Calculated properties

orthorhombic Ac1 Br1 Te1 [Pmmn, #59]
functional: r2SCAN+D4
lowest optical vibration at Γ: -17 cm⁻¹
highest vibration at Γ, with the longitudinal shift: 166 cm⁻¹

rhombohedral CsGeBr3 [R3m]
functional: r2SCAN+rVV10
lowest optical vibration at Γ: 38 cm⁻¹
highest vibration at Γ, with the longitudinal shift: 210 cm⁻¹
mean frequency of the polar vibrations: 65 cm⁻¹

orthorhombic La1 Sn1 Te3 Tl1 [Imm2, #44]
functional: r2SCAN+rVV10
lowest optical vibration at Γ: -44 cm⁻¹
top vibration frequency: 154 cm⁻¹

trigonal Cs1 O4 S1 Tl1 [P$\bar{3}$m1, #164]
functional: r2SCAN+rVV10
lowest optical vibration at Γ: -28 cm⁻¹
highest vibration at Γ, with the longitudinal shift: 1207 cm⁻¹